Calculated properties

Q: What does HSE06+D3(BJ)//r²SCAN+rVV10 give for an isolated Pt atom adsorbed on the basal plane of single-layer 1T-PtS2 (remark: the same calculation in r2SCAN+rVV10 missed its lab check on metal adatoms)?
A: The adatom adsorption energy, E_ads = E(slab+atom) − E(slab) − E(atom) is -2.955 eV.

Q: What does DFT-HSE06 give for the (Mg_Si–As_Si) defect complex in 4H-SiC in #186 (4H polytype, charge +1, spin 1, on the hexagonal site of Si and the quasi-cubic site of Si, about Cs symmetry, nucleus: Mg with 4 C at 2.07 to 2.13 Å, part of the defect, 2.13 Å from the atom with the most spin) (remark: the isotropic part lacks core polarization)?
A: The ²⁵Mg isotropic hyperfine coupling constant is 8.93 MHz and the anisotropic ²⁵Mg hyperfine coupling constant b (A∥ = a + 2b) is 1.84 MHz.

Q: What does LAK on r²SCAN geometries give for an O atom (bonded to 3 In and 1 Zn; 3.81 Å from the defect) at an O vacancy holding one H (charge -1; as H on metal; the missing O was bonded to 1 In, 1 Ga and 1 Zn; nearest metals Zn at 1.7 Å, In at 1.9 Å, Ga at 2.3 Å, Ga at 2.6 Å and Ga at 3.1 Å) in amorphous InGaZnO4 (remark: such values missed their lab check; a learned potential made the glass; it may ionize in a larger cell; metals trap two of the electrons, and in HSE06 such forms are almost never as stable as charge +1)?
A: The C_Q(¹⁷O) is -2.67 MHz.

Q: What does LDA + Kubo-Greenwood on PBEsol geometries give for randomly distributed F_Si substitutional defects in NiSi2 in #225 (c = 12.1/100 per lattice site, or 18% relative to Si sites only, static ions, directional average) (remark: the lattice partly rebuilt itself on relaxing; not fully relaxed)?
A: The electrical resistivity in the T → 0 limit is 188 micro-ohm cm and the concentration-normalised residual resistivity of the defects is 16 μΩ cm per % of sites.